Simulation summary

According to DFT (PBEsol), the band of the antisymmetric N-C stretch of CH3 bonded to N (mixed with the rock of CH3 bonded to N; the higher in wavenumber of 2 such; 2 modes per cell) at the reacting site after the step O-Mo(NMe2)3* → O-MoH(NMe2)2* + MeN=CH2 (earlier: Mo(NMe2)4 binds at O-H and loses NMe2 as HNMe2) on OH-terminated α-cristobalite SiO2(101) with 4.9 single Si-OH groups per nm² (cell area 1.6 nm²) (remark: not checked against measurements; the product may have lower forms; rough, from few k-points) has an IIR per cell (in-plane, x + y) of 5.6 km/mol.